First-principles data

When the aqueous half-reaction [Cu(C5H5N)(H2O)4]²⁺ + e⁻ ⇌ [Cu(C5H5N)(H2O)2]⁺ + 2 H2O (ligand, in any protonation state: pyridine) is calculated with PBE0-D3(BJ)/SMD//B3LYP-D4 with no outer waters and a literature proton hydration energy (remark: the same calculation in ωB97M-V/SMD missed its lab check; the method's mean absolute error on like measurements is 0.38 V), the standard reduction potential vs SHE is 0.61 V. When the aqueous half-reaction [Cu(C2H6O7P2)(H2O)3] + e⁻ ⇌ [Cu(C2H6O7P2)(H2O)]⁻ + 2 H2O (ligand, in any protonation state: 1-hydroxyethane-1,1-diphosphonate) is calculated with LC-ωPBE-D3(BJ)/SMD//B3LYP-D4 with no outer waters and a literature proton hydration energy (remark: the same calculation in ωB97M-V/SMD missed its lab check; the method's mean absolute error on like measurements is 0.44 V), the standard reduction potential vs SHE is 0.38 V. When the aqueous half-reaction [Co(H2PO4)(H2O)5]²⁺ + e⁻ ⇌ [Co(H2PO4)(H2O)5]⁺ (ligand, in any protonation state: phosphate) is calculated with r2SCAN-D4/SMD//B3LYP-D4 with 12 explicit outer waters (remark: the method's mean absolute error on like measurements is 0.30 V; a structure keeps a stray imaginary mode), the standard reduction potential vs SHE is 1.09 V. We ran r2SCAN-D4/SMD//B3LYP-D4 with 12 explicit outer waters on the aqueous half-reaction [MoOF(OH)4]²⁻ + H⁺ + e⁻ ⇌ [MoF(OH)5]²⁻ (remark: the method's mean absolute error on like measurements is 0.30 V) and found that its standard reduction potential vs SHE is -0.63 V. We ran r2SCAN-D4/SMD//B3LYP-D4 with no outer waters on the aqueous half-reaction [Cr(OH)2(H2O)4]⁺ + H⁺ + e⁻ ⇌ [Cr(OH)(H2O)4]⁺ + H2O (remark: the same calculation in ωB97M-V/SMD missed its lab check; the method's mean absolute error on like measurements is 0.26 V) and found that its standard reduction potential vs SHE is -0.64 V. We ran r2SCAN-D4/SMD//B3LYP-D4 with no outer waters and a literature proton hydration energy on the aqueous half-reaction [Sn(C2O4)(OH)2(H2O)2] + 2 e⁻ ⇌ [Sn(C2O4)(OH)2]²⁻ + 2 H2O (ligand, in any protonation state: oxalate) (remark: the same calculation in ωB97M-V/SMD missed its lab check; the method's mean absolute error on like measurements is 0.26 V) and found that its standard reduction potential vs SHE is -0.21 V. When the aqueous half-reaction [VO(H2O)5]²⁺ + e⁻ ⇌ [V(OH)2(H2O)4]⁺ is calculated with r2SCAN-D4/SMD//B3LYP-D4 with 12 explicit outer waters (remark: the method's mean absolute error on like measurements is 0.30 V; a structure keeps a stray imaginary mode), the standard reduction potential vs SHE is 0.05 V. When the aqueous half-reaction [Cu(H2PO4)(H2O)4]⁺ + e⁻ ⇌ [Cu(H2PO4)(H2O)2] + 2 H2O (ligand, in any protonation state: phosphate) is calculated with PBE0-D3(BJ)/SMD//B3LYP-D4 with 12 explicit outer waters (remark: the method's mean absolute error on like measurements is 0.19 V), the standard reduction potential vs SHE is 0.38 V. When the aqueous half-reaction [VOCl(OH)(H2O)2] + e⁻ ⇌ [VCl(OH)3(H2O)]⁻ is calculated with LC-ωPBE-D3(BJ)/SMD//B3LYP-D4 with no outer waters and a literature proton hydration energy (remark: the same calculation in ωB97M-V/SMD missed its lab check; the method's mean absolute error on like measurements is 0.44 V), the standard reduction potential vs SHE is 0.05 V. We ran PBE0-D3(BJ)/SMD//B3LYP-D4 with no outer waters and a literature proton hydration energy on the aqueous half-reaction [MoO2F2(OH)]⁻ + H2O + e⁻ ⇌ [MoOF2(OH)3]²⁻ (remark: the same calculation in ωB97M-V/SMD missed its lab check; the method's mean absolute error on like measurements is 0.38 V) and found that its standard reduction potential vs SHE is -0.85 V. We ran ωB97M-V/SMD//B3LYP-D4 with no outer waters and a literature proton hydration energy on the aqueous half-reaction [Co(NH3)5(H2O)]³⁺ + e⁻ ⇌ [Co(NH3)5(H2O)]²⁺ (remark: this method missed its lab check; the method's mean absolute error on like measurements is 0.49 V) and found that its standard reduction potential vs SHE is 0.97 V. When the aqueous half-reaction [Ru(NH3)2(H2O)4]³⁺ + e⁻ ⇌ [Ru(NH3)2(H2O)4]²⁺ is calculated with r2SCAN-D4/SMD//B3LYP-D4 with no outer waters and a literature proton hydration energy (remark: the same calculation in ωB97M-V/SMD missed its lab check; the method's mean absolute error on like measurements is 0.26 V), the standard reduction potential vs SHE is 0.24 V. When the aqueous half-reaction [SnCl4(OH)2]²⁻ + 2 H⁺ + 2 e⁻ ⇌ [SnCl4]²⁻ + 2 H2O is calculated with DLPNO-CCSD(T)/CBS//B3LYP-D4 plus ωB97M-V/SMD solvation with no outer waters (remark: the same calculation in ωB97M-V/SMD missed its lab check; the method's mean absolute error on like measurements is 0.29 V), the standard reduction potential vs SHE is 0.26 V. When the aqueous half-reaction [VO3Cl]²⁻ + H2O + H⁺ + e⁻ ⇌ [VOCl(OH)3]²⁻ is calculated with ωB97M-V/SMD//B3LYP-D4 with 12 explicit outer waters (remark: the method's mean absolute error on like measurements is 0.19 V), the standard reduction potential vs SHE is 0.70 V. We ran LC-ωPBE-D3(BJ)/SMD//B3LYP-D4 with no outer waters and a literature proton hydration energy on the aqueous half-reaction [Ti(OH)4(H2O)2] + e⁻ ⇌ [Ti(OH)4(H2O)]⁻ + H2O (remark: the same calculation in ωB97M-V/SMD missed its lab check; the method's mean absolute error on like measurements is 0.44 V) and found that its standard reduction potential vs SHE is -0.90 V. When the aqueous half-reaction [Sn(OH)2(H2O)4]²⁺ + 2 H⁺ + 2 e⁻ ⇌ [Sn(H2O)5]²⁺ + H2O is calculated with ωB97M-V/SMD//B3LYP-D4 with no outer waters (remark: this method missed its lab check; the method's mean absolute error on like measurements is 0.49 V), the standard reduction potential vs SHE is 0.52 V. We ran PBE0-D3(BJ)/SMD//B3LYP-D4 with no outer waters and a literature proton hydration energy on the aqueous half-reaction [MoCl(OH)3(H2O)2] + e⁻ ⇌ [MoCl(OH)3(H2O)2]⁻ (remark: the same calculation in ωB97M-V/SMD missed its lab check; the method's mean absolute error on like measurements is 0.38 V; a structure keeps a stray imaginary mode) and found that its standard reduction potential vs SHE is -1.02 V. When the aqueous half-reaction [Cu(C3H4N2)2(H2O)4]²⁺ + e⁻ ⇌ [Cu(C3H4N2)2]⁺ + 4 H2O (ligand, in any protonation state: imidazole) is calculated with ωB97M-V/SMD//B3LYP-D4 with no outer waters and a literature proton hydration energy (remark: this method missed its lab check; the method's mean absolute error on like measurements is 0.49 V), the standard reduction potential vs SHE is 0.92 V. When the aqueous half-reaction [MoF2(OH)2(H2O)2] + e⁻ ⇌ [MoF2(OH)2(H2O)2]⁻ is calculated with PBE0-D3(BJ)/SMD//B3LYP-D4 with 12 explicit outer waters (remark: the method's mean absolute error on like measurements is 0.19 V), the standard reduction potential vs SHE is -0.28 V. We ran ωB97M-V/C-PCM//B3LYP-D4 with no outer waters and a literature proton hydration energy on the aqueous half-reaction [Cu(C2H3N3)(H2O)5]²⁺ + e⁻ ⇌ [Cu(C2H3N3)(H2O)2]⁺ + 3 H2O (ligand, in any protonation state: 1,2,3-triazole) (remark: the same calculation in ωB97M-V/SMD missed its lab check) and found that its standard reduction potential vs SHE is 0.91 V. When the aqueous half-reaction [Cu(C2O4)(H2O)4] + e⁻ ⇌ [Cu(C2O4)(H2O)]⁻ + 3 H2O (ligand, in any protonation state: oxalate) is calculated with r2SCAN-D4/SMD//B3LYP-D4 with 12 explicit outer waters (remark: the method's mean absolute error on like measurements is 0.30 V), the standard reduction potential vs SHE is -0.39 V. When the aqueous half-reaction [Fe(C2H5NO2)(OH)(H2O)4]²⁺ + e⁻ ⇌ [Fe(C2H4NO2)(H2O)4]⁺ + H2O (ligand, in any protonation state: glycinate) is calculated with ωB97M-V/SMD//B3LYP-D4 with 12 explicit outer waters (remark: the method's mean absolute error on like measurements is 0.19 V), the standard reduction potential vs SHE is 0.74 V. When the aqueous half-reaction [Cu(CHO2)(H2O)5]⁺ + e⁻ ⇌ [Cu(CHO2)(H2O)3] + 2 H2O (ligand, in any protonation state: formate) is calculated with r2SCAN-D4/SMD//B3LYP-D4 with 12 explicit outer waters (remark: the method's mean absolute error on like measurements is 0.30 V), the standard reduction potential vs SHE is -0.01 V. We ran LC-ωPBE-D3(BJ)/SMD//B3LYP-D4 with no outer waters and a literature proton hydration energy on the aqueous half-reaction [FeCl(H2O)5]²⁺ + e⁻ ⇌ [FeCl(H2O)5]⁺ (remark: the same calculation in ωB97M-V/SMD missed its lab check; the method's mean absolute error on like measurements is 0.44 V) and found that its standard reduction potential vs SHE is 1.53 V. We ran r2SCAN-D4/SMD//B3LYP-D4 with no outer waters and a literature proton hydration energy on the aqueous half-reaction [Cu(OH)4]⁻ + e⁻ ⇌ [Cu(OH)4]²⁻ (remark: the same calculation in ωB97M-V/SMD missed its lab check; the method's mean absolute error on like measurements is 0.26 V) and found that its standard reduction potential vs SHE is -0.17 V. We ran r2SCAN-D4/SMD//B3LYP-D4 with 12 explicit outer waters on the aqueous half-reaction [Cu(NO3)2(H2O)4] + e⁻ ⇌ [Cu(NO3)2(H2O)2]⁻ + 2 H2O (ligand, in any protonation state: nitrate) (remark: the method's mean absolute error on like measurements is 0.30 V) and found that its standard reduction potential vs SHE is -0.01 V. We ran ωB97M-V/SMD//B3LYP-D4 with 12 explicit outer waters on the aqueous half-reaction [Ru(NH3)(H2O)5]⁴⁺ + e⁻ ⇌ [Ru(NH3)(H2O)5]³⁺ (remark: the method's mean absolute error on like measurements is 0.19 V) and found that its standard reduction potential vs SHE is 2.19 V. When the aqueous half-reaction [Te(OH)6] + 2 e⁻ ⇌ [TeO2(OH)2]²⁻ + 2 H2O is calculated with ωB97M-V/C-PCM//B3LYP-D4 with no outer waters and a literature proton hydration energy (remark: the same calculation in ωB97M-V/SMD missed its lab check), the standard reduction potential vs SHE is 0.00 V. We ran PBE0-D3(BJ)/SMD//B3LYP-D4 with no outer waters on the aqueous half-reaction [MoOCl(OH)2(H2O)2] + H⁺ + e⁻ ⇌ [MoCl(OH)3(H2O)2] (remark: the same calculation in ωB97M-V/SMD missed its lab check; the method's mean absolute error on like measurements is 0.38 V) and found that its standard reduction potential vs SHE is -0.17 V. We ran r2SCAN-D4/SMD//B3LYP-D4 with 12 explicit outer waters on the aqueous half-reaction [Ce(SO4)2(H2O)5] + H2O + e⁻ ⇌ [Ce(SO4)2(H2O)6]⁻ (ligand, in any protonation state: sulfate) (remark: the method's mean absolute error on like measurements is 0.30 V; Ce's f orbital was held fixed, which can move it by several kJ/mol) and found that its standard reduction potential vs SHE is 0.75 V. When the aqueous half-reaction [Cu(CH4N2S)(H2O)5]²⁺ + e⁻ ⇌ [Cu(CH4N2S)(H2O)3]⁺ + 2 H2O (ligand, in any protonation state: thiourea) is calculated with r2SCAN-D4/SMD//B3LYP-D4 with 12 explicit outer waters (remark: the method's mean absolute error on like measurements is 0.30 V), the standard reduction potential vs SHE is 0.39 V. We ran ωB97M-V/SMD//B3LYP-D4 with 12 explicit outer waters on the aqueous half-reaction [Fe(C2H3O2)(H2O)5]²⁺ + e⁻ ⇌ [Fe(C2H3O2)(H2O)5]⁺ (ligand, in any protonation state: acetate) (remark: the method's mean absolute error on like measurements is 0.19 V) and found that its standard reduction potential vs SHE is 1.01 V.